Computed values

compound	space group	experiment	method	remark	result
orthorhombic manganese molybdate	Cmcm	-	DFT-PBE	-	computed least direct gap 1.61 eV
hexagonal C1 Sc2 Si3 Zr3	P63/mcm	-	DFT-r2SCAN	-	magnetic moment 0.0 μB/atom
AuTe2Br	Cmcm	-	DFT-HSE06	-	computed least direct gap 1.00 eV
RbUSe2	R-3m	-	DFT-PBE	-	computed band gap 0.0 eV
tetragonal Ir2 Mg5 Pt1	I4/mcm	-	DFT-r2SCAN	-	density 8.12 g/cm³; energy above competing phases 95 meV/atom; cohesive energy 3.97 eV/atom; states at Fermi level 0.34 per eV per atom
monoclinic Cr1 Fe1 Li2 O4	P2/c	-	DFT-PBE	-	computed band gap 0.5 eV
cubic Au1 La1	Pm-3m	-	DFT-PBE	-	formation energy -0.8 eV/atom
orthorhombic Cs5 Cu1 Ni2 O8	Immm	-	r2SCAN+U	-	largest atomic moment 1.91 μB; magnetisation 0.00 T; lead of parallel spins over the best other order -25 meV per magnetic atom
tetragonal Fe2 Ta1 Te4	P-42m	-	DFT-r2SCAN	-	formation energy -0.2 eV/atom
rhombohedral Cr1 F5 K1 Tl3	R32	-	r2SCAN+U	-	volume 24 Å³/atom
tetragonal Na4 O5 Os1	I4/m	-	DFT-r2SCAN	the magnetic order is undecided	largest atomic moment 0.79 μB; magnetisation 0.00 T; lead of parallel spins over the best other order 0.0 meV per magnetic atom
tetragonal Cd1 Pd1	P4/mmm	-	DFT-r2SCAN	-	density 10.75 g/cm³; energy above competing phases -51 meV/atom; cohesive energy 3.05 eV/atom; states at Fermi level 0.23 per eV per atom
cubic cadmium peroxide	Pa-3	-	DFT-HSE06	-	computed least direct gap 3.20 eV
cubic Li1 N2 Pa1	Fm-3m	-	DFT-r2SCAN	-	shear modulus 62 GPa; Young's modulus 170 GPa
monoclinic Ag3 O8 P2 Ra1	C2/m	-	DFT-r2SCAN	-	formation energy -1.8 eV/atom
tetragonal Fe1 O2 Tl1	I-4	-	r2SCAN+U	-	computed band gap 2.1 eV
tetragonal Bi1 La1 O2 Te1	I4mm	-	DD-r2SCANH with spin-orbit coupling	-	computed band gap 1.3 eV
tetragonal sodium orthovanadate	I-42m	Na3VO4 (cubic): density = 2.722 g/cm³	DFT-r2SCAN	-	density 2.59 g/cm³; energy above competing phases 22 meV/atom; cohesive energy 4.73 eV/atom
orthorhombic F1 Ir1 O1	Pmn21	-	DFT-r2SCAN	-	density 10.93 g/cm³; energy above competing phases 230 meV/atom; cohesive energy 4.54 eV/atom
rhombohedral Au1 Cr1 Te2	R-3m	-	DFT-r2SCAN	-	magnetisation μ0M in r2SCAN 0.00 T
triclinic Be1 O6 V2	P-1	-	r2SCAN+U	-	density 1.80 g/cm³; energy above competing phases 12 meV/atom
tetragonal F8 H2 Mn5	P42/mnm	-	r2SCAN+U	-	volume 13 Å³/atom
LuBiTe3	R3m	-	r2SCAN+rVV10	-	magnetic moment 0.0 μB/atom
monoclinic iron(III) tantalate	P2/c	-	r2SCAN+rVV10	-	density 7.70 g/cm³; energy above competing phases -2 meV/atom; cohesive energy 6.66 eV/atom